Crystal; Space group; Method; Elastic stiffness coefficient c33 [GPa]; Elastic stiffness coefficient c44 [GPa]; VRH Poisson's ratio; Polycrystalline P-wave velocity [km s⁻¹]; Polycrystalline shear wave velocity [km s⁻¹]; θD^el [K]
MgZrSe2; P63/mmc; r²SCAN; 173.2; 64.18; 0.247; 5.421; 3.144; 381.2